Relaxed structures from a DFT study of interstitial N at the Si core of the basal 90° Shockley partial in SiC (P63mc)

They can include metastable forms and reference structures, such as a clean host or a free molecule. Learned potentials proposed many of the starting structures, and made any amorphous part.

The defect in the dipole's cell (C448NSi448, net moment 1 μB), relaxed in r2SCAN:
897
Lattice="19.5527 -20.1928 -1.5565 17.7566 20.1928 1.5522 0 0 12.3107" pbc="T T T"
Si 8.973 -2.386 -0.185
C 8.889 -5.504 -0.064
C 17.578 -17.965 -0.014
Si 19.369 -17.342 -0.009
C 19.455 -15.449 -0.011
Si 15.941 -14.792 -0.013
Si 21.243 -14.824 -0.011
C 15.972 -12.902 -0.012
C 21.284 -12.922 -0.013
Si 14.209 -12.268 -0.013
Si 19.513 -12.288 -0.012
Si 24.853 -12.311 -0.019
C 14.206 -10.397 -0.013
C 19.521 -10.395 -0.011
C 24.865 -10.4 -0.013
Si 12.43 -9.788 -0.016
Si 17.743 -9.764 -0.011
Si 23.084 -9.756 -0.011
Si 28.433 -9.763 -0.015
C 12.411 -7.914 -0.02
C 17.721 -7.871 -0.01
C 23.077 -7.845 -0.007
C 28.441 -7.834 -0.008
Si 8.882 -7.353 -0.037
Si 14.171 -7.281 -0.013
Si 19.49 -7.24 -0.008
Si 24.859 -7.199 -0.006
Si 30.234 -7.207 -0.016
C 14.129 -5.404 -0.008
C 19.436 -5.351 -0.005
C 24.833 -5.286 0
C 30.259 -5.291 -0.019
Si 10.643 -4.886 -0.019
Si 5.408 -4.813 -0.022
Si 15.874 -4.747 -0.005
Si 21.202 -4.707 -0.004
Si 32.08 -4.69 -0.01
Si 26.626 -4.619 0.023
C 10.652 -3.055 -0.008
C 5.489 -2.926 -0.019
C 15.773 -2.857 0.004
C 21.087 -2.812 -0.004
C 32.161 -2.786 -0.014
Si 13.988 -2.253 0.005
Si 3.789 -2.239 0.011
Si 19.267 -2.199 0
Si 24.676 -2.109 0.026
Si 30.372 -2.108 -0.017
C 13.784 -0.366 0.029
C 19.056 -0.314 0.004
C 36.007 -0.303 -0.002
C 24.32 -0.234 -0.007
C 26.586 -2.685 0.081
C 4.054 -0.346 0.072
Si 5.931 0.243 0.123
Si 11.99 0.229 0.072
Si 9.405 0.204 1.202
N 26.756 0.083 1.255
C 8.071 -3.028 1.362
C 8.967 2.095 1.413
C 20.231 -17.98 1.533
C 22.12 -15.467 1.529
C 16.806 -15.431 1.525
Si 23.92 -14.852 1.522
Si 18.585 -14.808 1.526
C 13.327 -12.879 1.525
C 18.624 -12.912 1.526
C 23.954 -12.94 1.522
Si 16.858 -12.279 1.526
Si 22.179 -12.296 1.526
C 11.549 -10.409 1.523
C 16.861 -10.396 1.526
C 22.191 -10.396 1.527
C 27.539 -10.411 1.524
Si 9.773 -9.807 1.519
Si 15.085 -9.773 1.526
Si 20.409 -9.762 1.529
Si 25.76 -9.757 1.526
C 9.764 -7.942 1.509
C 15.063 -7.891 1.525
C 20.391 -7.862 1.531
C 25.761 -7.835 1.532
Si 11.529 -7.324 1.524
Si 16.824 -7.255 1.529
Si 22.167 -7.226 1.532
Si 27.547 -7.19 1.536
C 6.256 -5.457 1.515
C 11.508 -5.463 1.529
C 16.772 -5.37 1.533
C 22.12 -5.331 1.535
C 27.554 -5.269 1.549
Si 8.028 -4.877 1.456
Si 13.241 -4.786 1.53
Si 18.526 -4.726 1.534
Si 23.894 -4.677 1.536
Si 29.384 -4.659 1.536
C 2.887 -2.872 1.541
C 13.166 -2.895 1.543
C 18.412 -2.833 1.538
C 23.782 -2.78 1.54
C 29.452 -2.766 1.54
Si 6.372 -2.358 1.526
Si 11.395 -2.31 1.527
Si 16.61 -2.216 1.544
Si 21.943 -2.177 1.538
Si 33.113 -2.172 1.53
C 21.702 -0.294 1.535
C 33.361 -0.281 1.512
Si 19.898 0.327 1.542
Si 35.16 0.336 1.53
Si 29.838 0.434 1.503
Si 25.111 0.477 1.521
C 19.729 2.219 1.543
C 24.941 2.33 1.548
C 30.066 2.319 1.537
Si 5.182 2.796 1.544
Si 10.752 2.757 1.516
Si 16.154 2.821 1.547
Si 21.474 2.864 1.541
Si 31.853 2.901 1.536
C 5.249 4.696 1.536
C 10.688 4.659 1.531
C 16.068 4.712 1.543
C 21.399 4.748 1.543
C 31.922 4.787 1.538
Si 7.056 5.307 1.509
Si 12.47 5.315 1.54
Si 17.838 5.355 1.542
Si 23.151 5.398 1.545
Si 28.428 5.457 1.542
C 7.077 7.228 1.527
C 12.444 7.226 1.541
C 17.798 7.25 1.542
C 23.12 7.278 1.542
C 28.425 7.322 1.539
Si 10.655 7.853 1.538
Si 16.013 7.87 1.543
Si 21.343 7.885 1.542
Si 26.652 7.915 1.542
C 10.658 9.771 1.543
C 16.007 9.764 1.544
C 21.33 9.763 1.541
C 26.644 9.776 1.534
Si 14.229 10.402 1.544
Si 19.558 10.395 1.543
Si 24.868 10.382 1.537
C 14.251 12.309 1.548
C 19.572 12.286 1.544
C 24.865 12.25 1.533
Si 16.039 12.93 1.547
Si 21.347 12.898 1.541
C 21.389 14.78 1.543
Si 17.89 15.449 1.55
Si 27.643 -2.134 1.645
C 11.154 -0.421 1.593
C 1.344 -0.317 1.552
C 16.391 -0.331 1.561
Si 3.151 0.302 1.568
Si 14.57 0.285 1.585
C 3.353 2.193 1.551
C 14.382 2.178 1.551
Si 26.692 2.924 1.576
C 26.677 4.806 1.558
C 16.094 14.824 1.55
C 18.003 17.346 1.556
Si 16.254 17.995 1.554
C 6.744 -0.523 1.759
C 28.007 -0.301 1.984
C 8.276 -0.527 2.472
Si 8.807 -2.357 2.906
Si 8.882 -7.339 3.043
C 8.877 -5.479 3.019
Si 10.617 -4.831 3.049
C 30.756 -0.232 3.002
Si 32.531 0.364 3.042
Si 7.942 2.718 2.972
C 7.954 4.641 3.027
C 17.573 -17.964 3.063
Si 19.365 -17.341 3.068
C 19.453 -15.448 3.066
Si 15.953 -14.778 3.066
Si 21.241 -14.823 3.066
C 15.979 -12.894 3.066
C 21.282 -12.921 3.065
Si 14.21 -12.274 3.066
Si 19.512 -12.288 3.066
Si 24.855 -12.313 3.059
C 14.207 -10.402 3.065
C 19.52 -10.396 3.067
C 24.866 -10.401 3.065
Si 12.432 -9.793 3.061
Si 17.742 -9.766 3.067
Si 23.083 -9.759 3.067
Si 28.432 -9.762 3.065
C 12.418 -7.925 3.057
C 17.719 -7.873 3.068
C 23.074 -7.849 3.071
C 28.441 -7.834 3.075
Si 14.173 -7.282 3.062
Si 19.489 -7.242 3.07
Si 24.855 -7.206 3.071
Si 30.233 -7.207 3.078
C 14.132 -5.405 3.065
C 19.434 -5.352 3.073
C 24.824 -5.299 3.075
C 30.26 -5.291 3.088
Si 5.408 -4.818 3.064
Si 15.873 -4.745 3.072
Si 21.199 -4.709 3.074
Si 32.083 -4.694 3.077
Si 26.611 -4.636 3.085
C 5.495 -2.941 3.073
C 10.574 -2.936 3.057
C 15.769 -2.852 3.08
C 21.081 -2.816 3.076
C 32.172 -2.795 3.082
C 26.546 -2.715 3.1
Si 3.784 -2.248 3.081
Si 13.979 -2.247 3.087
Si 19.263 -2.199 3.078
Si 24.667 -2.134 3.066
Si 30.396 -2.107 3.072
C 3.971 -0.35 3.111
C 13.698 -0.365 3.141
C 19.048 -0.315 3.075
C 24.366 -0.254 3.051
C 36.003 -0.302 3.077
Si 5.765 0.24 3.147
Si 0.504 0.321 3.094
Si 17.247 0.311 3.087
Si 22.536 0.354 3.069
C 6.068 2.13 3.068
C 11.662 2.12 3.087
C 17.071 2.204 3.083
C 22.359 2.244 3.082
C 32.702 2.258 3.07
Si 2.487 2.83 3.093
Si 13.453 2.782 3.091
Si 18.826 2.843 3.079
Si 24.085 2.915 3.091
Si 34.481 2.871 3.073
Si 29.283 3.004 3.093
C 13.377 4.681 3.081
C 18.742 4.73 3.08
C 24.037 4.788 3.089
C 29.303 4.854 3.08
Si 9.759 5.278 3.066
Si 15.157 5.335 3.083
Si 20.502 5.373 3.08
Si 25.791 5.429 3.088
Si 31.073 5.44 3.079
C 9.758 7.207 3.076
C 15.122 7.238 3.082
C 20.463 7.261 3.079
C 25.773 7.301 3.08
Si 7.978 7.862 3.07
Si 13.333 7.86 3.082
Si 18.683 7.878 3.08
Si 23.997 7.899 3.079
Si 29.311 7.92 3.078
C 13.332 9.767 3.084
C 18.672 9.764 3.081
C 23.985 9.767 3.076
Si 11.553 10.418 3.082
Si 16.899 10.399 3.083
Si 22.212 10.388 3.079
C 11.568 12.343 3.087
C 16.918 12.297 3.085
C 22.217 12.269 3.079
Si 18.699 12.917 3.084
Si 23.99 12.868 3.072
Si 13.365 12.952 3.086
C 18.753 14.807 3.087
C 13.409 14.852 3.088
Si 20.538 15.427 3.084
Si 15.22 15.468 3.089
C 15.325 17.366 3.091
Si 18.91 17.979 3.095
Si 11.82 0.22 3.188
C 27.547 2.35 3.154
Si 27.91 0.568 3.632
Si 8.339 0.213 4.294
C 8.057 -3.007 4.496
Si 29.997 0.545 4.527
C 8.796 2.081 4.503
C 20.229 -17.978 4.606
Si 22.036 -17.36 4.61
C 22.119 -15.465 4.603
C 16.807 -15.432 4.605
Si 23.919 -14.851 4.597
Si 18.586 -14.809 4.606
C 13.323 -12.886 4.604
C 18.624 -12.912 4.606
C 23.953 -12.94 4.598
Si 16.858 -12.279 4.606
Si 22.178 -12.297 4.603
C 11.55 -10.407 4.599
C 16.86 -10.396 4.606
C 22.19 -10.396 4.606
C 27.539 -10.412 4.601
Si 9.773 -9.807 4.593
Si 15.085 -9.772 4.603
Si 20.409 -9.762 4.606
Si 25.76 -9.757 4.605
C 9.765 -7.944 4.581
C 15.062 -7.889 4.603
C 20.391 -7.861 4.609
C 25.759 -7.834 4.611
Si 11.528 -7.321 4.587
Si 16.823 -7.255 4.607
Si 22.168 -7.226 4.61
Si 27.544 -7.185 4.616
C 6.256 -5.462 4.596
C 11.507 -5.457 4.582
C 16.771 -5.37 4.611
C 22.121 -5.329 4.613
C 27.533 -5.253 4.63
Si 8.02 -4.868 4.555
Si 13.247 -4.797 4.604
Si 18.525 -4.726 4.612
Si 23.898 -4.677 4.615
Si 29.335 -4.607 4.614
C 2.89 -2.866 4.621
C 13.181 -2.917 4.614
C 18.41 -2.833 4.616
C 23.798 -2.776 4.616
C 29.33 -2.63 4.614
Si 11.414 -2.364 4.627
Si 6.375 -2.299 4.609
Si 16.61 -2.216 4.619
Si 21.942 -2.176 4.614
Si 33.123 -2.173 4.609
C 1.358 -0.317 4.643
C 16.404 -0.331 4.625
C 21.679 -0.296 4.595
C 33.348 -0.279 4.597
Si 14.595 0.287 4.641
Si 19.884 0.327 4.61
Si 35.152 0.338 4.612
Si 25.092 0.383 4.628
C 3.367 2.188 4.635
C 14.398 2.18 4.624
C 19.72 2.22 4.618
C 24.956 2.283 4.633
C 30.156 2.4 4.623
Si 10.683 2.684 4.6
Si 5.202 2.781 4.628
Si 16.161 2.824 4.622
Si 21.463 2.864 4.616
Si 31.901 2.944 4.617
C 10.655 4.619 4.611
C 5.256 4.686 4.616
C 16.072 4.714 4.62
C 21.394 4.75 4.617
C 26.664 4.833 4.638
C 31.945 4.815 4.616
Si 7.064 5.293 4.588
Si 12.453 5.295 4.617
Si 17.841 5.356 4.619
Si 23.143 5.412 4.617
Si 28.427 5.45 4.625
C 7.08 7.22 4.605
C 12.436 7.215 4.619
C 17.8 7.251 4.619
C 23.116 7.287 4.616
C 28.426 7.318 4.619
Si 10.653 7.854 4.615
Si 16.014 7.87 4.62
Si 21.34 7.889 4.618
Si 26.651 7.913 4.617
C 10.658 9.771 4.62
C 16.007 9.765 4.621
C 21.328 9.766 4.618
C 26.643 9.774 4.61
Si 14.23 10.404 4.621
Si 19.557 10.396 4.62
Si 24.868 10.384 4.613
C 14.251 12.311 4.624
C 19.571 12.286 4.622
C 24.867 12.255 4.61
Si 16.04 12.93 4.624
Si 21.346 12.897 4.619
C 16.094 14.825 4.626
C 21.388 14.778 4.621
Si 17.891 15.451 4.626
C 18.002 17.349 4.633
Si 16.252 17.995 4.631
Si 27.364 -2.074 4.683
C 6.593 -0.403 4.688
Si 3.178 0.297 4.668
Si 26.668 2.974 4.662
C 11.024 -0.534 4.837
C 26.846 -0.248 4.859
C 9.482 -0.555 5.513
Si 8.973 -2.386 5.97
C 17.581 -17.965 6.142
Si 19.371 -17.342 6.147
C 19.456 -15.449 6.145
Si 15.942 -14.793 6.142
Si 21.244 -14.824 6.144
C 15.971 -12.903 6.143
C 21.284 -12.922 6.143
Si 14.207 -12.272 6.141
Si 19.513 -12.288 6.144
Si 24.853 -12.312 6.137
C 14.205 -10.399 6.141
C 19.521 -10.396 6.145
C 24.865 -10.401 6.143
Si 12.43 -9.787 6.138
Si 17.743 -9.764 6.144
Si 23.083 -9.758 6.145
Si 28.433 -9.765 6.141
C 12.412 -7.913 6.134
C 17.72 -7.872 6.146
C 23.074 -7.848 6.149
C 28.443 -7.837 6.148
Si 8.882 -7.353 6.118
Si 14.171 -7.28 6.142
Si 19.488 -7.241 6.148
Si 30.234 -7.208 6.14
C 8.889 -5.503 6.091
C 14.13 -5.404 6.147
C 30.26 -5.291 6.137
Si 10.643 -4.886 6.136
Si 5.408 -4.812 6.133
Si 32.082 -4.692 6.145
C 10.652 -3.055 6.147
C 5.489 -2.926 6.136
C 32.166 -2.788 6.141
Si 30.381 -2.111 6.132
C 24.219 -0.262 6.13
C 36.002 -0.302 6.15
C 30.686 -0.223 6.097
Si 22.477 0.35 6.143
Si 32.515 0.37 6.131
C 11.689 2.121 6.143
Si 7.952 2.722 6.091
C 7.958 4.644 6.126
Si 9.759 5.282 6.145
Si 7.978 7.861 6.147
Si 24.856 -7.204 6.15
C 19.434 -5.351 6.151
C 24.826 -5.294 6.158
Si 15.874 -4.747 6.151
Si 21.198 -4.709 6.152
Si 26.615 -4.629 6.19
C 15.774 -2.856 6.159
C 21.079 -2.814 6.153
Si 13.988 -2.253 6.16
Si 3.789 -2.239 6.166
Si 19.261 -2.198 6.155
Si 24.634 -2.12 6.181
C 13.785 -0.366 6.185
C 4.054 -0.346 6.227
C 19.046 -0.313 6.158
Si 11.991 0.229 6.228
Si 0.494 0.323 6.167
Si 17.237 0.311 6.169
C 6.099 2.139 6.184
C 17.067 2.204 6.164
C 22.341 2.246 6.153
C 32.707 2.258 6.154
C 27.511 2.353 6.212
Si 13.466 2.794 6.154
Si 18.824 2.841 6.16
Si 24.059 2.937 6.15
Si 34.486 2.869 6.158
Si 29.269 2.951 6.17
C 13.383 4.688 6.157
C 18.741 4.729 6.159
C 24.026 4.805 6.151
C 29.293 4.823 6.164
Si 15.161 5.338 6.157
Si 20.501 5.373 6.158
Si 25.78 5.449 6.165
Si 31.065 5.428 6.156
C 9.759 7.209 6.153
C 15.124 7.24 6.158
C 20.463 7.262 6.157
C 25.768 7.314 6.157
Si 13.335 7.859 6.156
Si 18.683 7.878 6.159
Si 23.993 7.904 6.156
Si 29.311 7.923 6.155
C 13.334 9.764 6.159
C 18.672 9.765 6.159
C 23.983 9.77 6.153
Si 11.555 10.413 6.16
Si 16.898 10.399 6.16
Si 22.21 10.39 6.156
C 11.574 12.33 6.164
C 16.918 12.298 6.162
C 22.216 12.27 6.157
Si 13.368 12.948 6.164
Si 18.699 12.918 6.161
Si 23.99 12.865 6.151
C 13.416 14.848 6.167
C 18.752 14.809 6.164
Si 20.538 15.43 6.163
Si 15.223 15.467 6.166
C 15.331 17.366 6.169
Si 18.911 17.98 6.175
C 26.556 -2.7 6.252
Si 5.931 0.243 6.278
Si 27.147 0.54 6.54
Si 9.405 0.204 7.357
C 8.071 -3.028 7.518
Si 8.028 -4.877 7.611
Si 25.06 0.539 7.586
C 8.968 2.095 7.569
C 20.232 -17.98 7.689
C 22.12 -15.467 7.685
C 16.808 -15.431 7.68
Si 23.92 -14.852 7.678
Si 18.586 -14.808 7.682
C 13.327 -12.878 7.68
C 18.624 -12.912 7.682
C 23.954 -12.94 7.678
Si 16.858 -12.279 7.681
Si 22.179 -12.296 7.682
C 11.55 -10.405 7.677
C 16.86 -10.396 7.681
C 22.19 -10.396 7.684
C 27.54 -10.412 7.679
Si 9.772 -9.805 7.675
Si 15.085 -9.773 7.68
Si 20.408 -9.762 7.684
Si 25.76 -9.757 7.682
C 9.764 -7.941 7.664
C 15.063 -7.89 7.68
C 20.39 -7.863 7.686
C 25.762 -7.836 7.688
Si 11.529 -7.323 7.679
Si 16.824 -7.255 7.685
Si 22.166 -7.227 7.688
Si 27.55 -7.194 7.691
C 6.256 -5.456 7.67
C 11.508 -5.463 7.684
C 16.772 -5.37 7.689
C 22.116 -5.333 7.691
C 27.558 -5.277 7.702
Si 13.241 -4.786 7.685
Si 18.526 -4.725 7.691
Si 23.889 -4.68 7.695
Si 29.385 -4.661 7.69
C 2.887 -2.871 7.697
C 13.167 -2.895 7.698
C 18.412 -2.832 7.696
C 23.767 -2.786 7.7
C 29.457 -2.763 7.692
Si 6.372 -2.358 7.681
Si 11.395 -2.31 7.682
Si 16.61 -2.216 7.701
Si 21.931 -2.175 7.696
Si 33.116 -2.174 7.686
Si 27.661 -2.106 7.749
C 11.155 -0.421 7.748
C 1.341 -0.317 7.706
C 16.392 -0.33 7.719
C 21.673 -0.294 7.693
C 33.358 -0.28 7.67
Si 3.15 0.302 7.723
Si 14.57 0.285 7.742
Si 19.883 0.328 7.7
Si 35.159 0.337 7.686
Si 29.95 0.395 7.675
C 3.352 2.193 7.706
C 14.383 2.178 7.707
C 19.721 2.221 7.699
C 30.09 2.289 7.704
C 24.904 2.395 7.702
Si 5.181 2.796 7.7
Si 10.753 2.757 7.671
Si 16.154 2.821 7.703
Si 21.464 2.866 7.695
Si 31.865 2.896 7.695
Si 26.653 3.01 7.728
C 5.248 4.696 7.691
C 10.688 4.659 7.687
C 16.069 4.712 7.699
C 21.395 4.75 7.698
C 31.924 4.782 7.695
C 26.661 4.861 7.711
Si 7.056 5.306 7.664
Si 12.47 5.315 7.695
Si 17.839 5.355 7.698
Si 23.144 5.408 7.699
Si 28.426 5.465 7.695
C 7.077 7.228 7.683
C 12.444 7.226 7.696
C 17.799 7.25 7.698
C 23.117 7.286 7.696
C 28.426 7.328 7.693
Si 10.655 7.852 7.694
Si 16.013 7.869 7.698
Si 21.341 7.888 7.696
Si 26.65 7.922 7.694
C 10.658 9.77 7.698
C 16.007 9.764 7.699
C 21.328 9.766 7.696
C 26.644 9.781 7.688
Si 14.229 10.402 7.699
Si 19.557 10.396 7.698
Si 24.866 10.384 7.692
C 14.251 12.309 7.703
C 19.571 12.287 7.699
C 24.865 12.251 7.688
Si 16.04 12.93 7.702
Si 21.346 12.899 7.696
C 16.094 14.824 7.705
C 21.388 14.781 7.698
Si 17.89 15.45 7.705
C 18.002 17.347 7.711
Si 16.253 17.995 7.708
C 28.189 -0.251 7.822
C 6.744 -0.523 7.914
C 8.276 -0.527 8.627
Si 8.807 -2.357 9.061
Si 7.941 2.718 9.127
C 17.574 -17.964 9.222
Si 19.366 -17.341 9.225
C 19.453 -15.448 9.222
Si 15.952 -14.78 9.22
Si 21.241 -14.823 9.222
C 15.979 -12.895 9.221
C 21.282 -12.921 9.22
Si 14.212 -12.27 9.22
Si 19.511 -12.288 9.222
Si 24.855 -12.313 9.214
C 14.208 -10.399 9.219
C 19.52 -10.395 9.223
C 24.866 -10.401 9.221
Si 12.432 -9.792 9.217
Si 17.742 -9.765 9.222
Si 23.084 -9.758 9.223
Si 28.433 -9.763 9.221
C 12.418 -7.924 9.213
C 17.719 -7.873 9.224
C 23.075 -7.847 9.226
C 28.443 -7.836 9.23
Si 8.882 -7.339 9.199
Si 14.173 -7.282 9.218
Si 19.489 -7.241 9.226
Si 24.857 -7.202 9.227
Si 30.235 -7.208 9.233
C 8.877 -5.479 9.174
C 14.132 -5.405 9.22
C 19.435 -5.351 9.23
C 24.829 -5.293 9.229
C 30.263 -5.291 9.242
Si 5.408 -4.818 9.22
Si 10.617 -4.831 9.204
Si 15.873 -4.745 9.228
Si 21.199 -4.708 9.231
Si 32.087 -4.697 9.231
Si 26.62 -4.63 9.226
C 5.495 -2.941 9.228
C 10.574 -2.936 9.212
C 15.769 -2.852 9.236
C 21.081 -2.814 9.237
C 32.18 -2.8 9.236
C 26.567 -2.703 9.219
Si 3.783 -2.248 9.236
Si 13.979 -2.247 9.243
Si 19.264 -2.199 9.237
Si 24.673 -2.118 9.205
Si 30.41 -2.109 9.232
C 19.051 -0.314 9.24
C 36.001 -0.302 9.234
C 24.358 -0.237 9.163
C 30.792 -0.24 9.2
Si 17.249 0.311 9.248
Si 22.535 0.359 9.208
Si 32.549 0.363 9.222
C 6.068 2.13 9.223
C 11.662 2.12 9.242
C 17.072 2.204 9.241
C 22.349 2.248 9.236
C 32.712 2.256 9.23
Si 2.487 2.83 9.248
Si 13.454 2.782 9.246
Si 18.827 2.843 9.238
Si 24.063 2.939 9.247
Si 34.487 2.871 9.231
Si 29.284 3.003 9.234
C 7.954 4.641 9.182
C 13.378 4.681 9.237
C 18.742 4.73 9.237
C 24.028 4.809 9.248
C 29.303 4.856 9.228
Si 9.759 5.278 9.221
Si 15.158 5.335 9.238
Si 20.502 5.373 9.237
Si 31.073 5.441 9.232
Si 25.777 5.463 9.243
C 9.758 7.207 9.231
C 15.123 7.238 9.237
C 20.464 7.262 9.236
C 25.767 7.324 9.235
Si 7.978 7.861 9.226
Si 13.334 7.86 9.237
Si 18.684 7.878 9.236
Si 23.991 7.907 9.236
Si 29.312 7.926 9.231
C 13.332 9.766 9.239
C 18.672 9.765 9.237
C 23.981 9.773 9.232
Si 11.553 10.417 9.238
Si 16.898 10.399 9.238
Si 22.21 10.392 9.234
C 11.569 12.342 9.242
C 16.918 12.297 9.24
C 22.216 12.271 9.234
Si 18.699 12.918 9.239
Si 23.989 12.869 9.227
Si 13.366 12.95 9.241
C 18.752 14.808 9.242
C 13.411 14.85 9.243
Si 20.538 15.427 9.24
Si 15.221 15.467 9.244
C 15.327 17.366 9.246
C 3.971 -0.35 9.265
C 13.699 -0.365 9.298
Si 5.764 0.24 9.302
Si 11.82 0.22 9.344
Si 0.503 0.321 9.25
C 27.528 2.395 9.254
Si 18.909 17.979 9.25
Si 27.849 0.573 9.455
Si 8.338 0.213 10.449
C 9.765 -7.944 10.737
Si 11.528 -7.321 10.743
C 11.507 -5.457 10.737
Si 8.02 -4.868 10.711
C 8.056 -3.007 10.651
C 26.835 -0.244 10.721
Si 25.1 0.404 10.735
Si 29.923 0.543 10.687
C 8.796 2.081 10.658
Si 7.064 5.293 10.744
C 20.23 -17.979 10.763
Si 22.037 -17.36 10.766
C 22.119 -15.465 10.759
C 16.805 -15.433 10.76
Si 23.919 -14.85 10.752
Si 18.584 -14.809 10.762
C 13.329 -12.876 10.759
C 18.623 -12.912 10.761
C 23.953 -12.939 10.753
Si 16.858 -12.279 10.761
Si 22.178 -12.296 10.758
C 11.55 -10.407 10.756
C 16.86 -10.395 10.761
C 22.191 -10.395 10.761
C 27.539 -10.412 10.756
Si 9.773 -9.807 10.75
Si 15.085 -9.771 10.759
Si 20.409 -9.761 10.762
Si 25.76 -9.756 10.76
C 15.062 -7.888 10.759
C 20.393 -7.859 10.764
C 25.761 -7.832 10.765
Si 16.824 -7.255 10.762
Si 22.171 -7.222 10.765
Si 27.545 -7.183 10.768
C 6.256 -5.462 10.752
C 16.771 -5.37 10.766
C 22.127 -5.324 10.768
C 27.536 -5.251 10.776
Si 13.247 -4.797 10.759
Si 18.526 -4.726 10.769
Si 23.907 -4.666 10.769
Si 29.338 -4.607 10.765
C 2.89 -2.866 10.777
C 13.181 -2.917 10.77
C 18.41 -2.834 10.774
C 23.819 -2.76 10.771
C 29.336 -2.627 10.761
Si 11.414 -2.364 10.782
Si 6.375 -2.299 10.764
Si 16.611 -2.217 10.776
Si 21.957 -2.173 10.77
Si 33.125 -2.173 10.768
Si 27.382 -2.073 10.799
C 6.593 -0.403 10.843
C 1.359 -0.318 10.798
C 16.405 -0.331 10.784
C 21.713 -0.292 10.759
C 33.357 -0.281 10.769
Si 3.179 0.297 10.823
Si 14.595 0.287 10.798
Si 19.901 0.328 10.772
Si 35.156 0.337 10.775
C 3.367 2.188 10.79
C 14.398 2.18 10.78
C 19.725 2.22 10.777
C 24.962 2.298 10.769
C 30.144 2.398 10.767
Si 10.683 2.684 10.755
Si 5.202 2.781 10.784
Si 16.162 2.824 10.779
Si 21.467 2.865 10.777
Si 31.894 2.937 10.768
Si 26.664 3.014 10.77
C 10.655 4.619 10.766
C 5.256 4.686 10.771
C 16.073 4.714 10.776
C 21.396 4.75 10.777
C 31.943 4.812 10.77
C 26.661 4.861 10.775
Si 12.453 5.295 10.772
Si 17.841 5.356 10.776
Si 23.145 5.413 10.782
Si 28.429 5.465 10.772
C 7.08 7.22 10.76
C 12.436 7.215 10.774
C 17.8 7.251 10.775
C 23.117 7.288 10.777
C 28.427 7.328 10.77
Si 10.653 7.853 10.771
Si 16.014 7.87 10.775
Si 21.341 7.889 10.776
Si 26.65 7.917 10.775
C 10.658 9.771 10.775
C 16.007 9.765 10.776
C 21.327 9.766 10.774
C 26.643 9.777 10.768
Si 14.23 10.404 10.777
Si 19.557 10.396 10.776
Si 24.868 10.386 10.77
C 14.251 12.311 10.779
C 19.57 12.286 10.777
C 24.866 12.256 10.765
Si 16.04 12.93 10.779
Si 21.345 12.898 10.775
C 16.094 14.825 10.782
C 21.387 14.779 10.777
Si 17.891 15.451 10.782
C 18.002 17.349 10.789
Si 16.252 17.995 10.787
C 11.024 -0.534 10.992
C 9.482 -0.555 11.669
Si 27.59 0.604 12.155
Si 7.953 2.722 12.246
C 30.668 -0.224 12.269
Si 0.497 0.322 12.324
Si 17.242 0.311 12.325
Si 22.529 0.357 12.305
Si 32.5 0.368 12.295
C 6.099 2.139 12.339
C 11.689 2.121 12.298
C 17.07 2.203 12.32
C 22.359 2.247 12.312
C 32.697 2.257 12.309
C 27.539 2.434 12.29
Si 13.465 2.794 12.31
Si 18.827 2.84 12.317
Si 24.086 2.918 12.312
Si 34.48 2.868 12.313
Si 29.289 3.006 12.3
C 7.958 4.644 12.282
C 13.382 4.688 12.312
C 18.742 4.728 12.315
C 24.038 4.791 12.313
C 29.306 4.859 12.311
Si 9.759 5.282 12.301
Si 15.16 5.338 12.313
Si 20.502 5.372 12.315
Si 25.791 5.433 12.329
Si 31.074 5.443 12.309
C 9.759 7.209 12.308
C 15.124 7.24 12.314
C 20.464 7.261 12.314
C 25.773 7.304 12.318
Si 7.978 7.861 12.303
Si 13.334 7.859 12.312
Si 18.684 7.877 12.315
Si 23.997 7.9 12.315
Si 29.312 7.924 12.311
C 13.334 9.764 12.314
C 18.672 9.764 12.315
C 23.985 9.768 12.31
Si 11.555 10.413 12.315
Si 16.898 10.399 12.316
Si 22.212 10.389 12.312
C 11.574 12.33 12.32
C 16.918 12.297 12.318
C 22.217 12.269 12.312
Si 13.368 12.948 12.32
Si 18.699 12.918 12.317
Si 23.99 12.865 12.307
C 13.416 14.847 12.324
C 18.752 14.809 12.32
Si 20.538 15.43 12.318
Si 15.223 15.466 12.323
C 15.332 17.364 12.326
Si 18.912 17.98 12.331
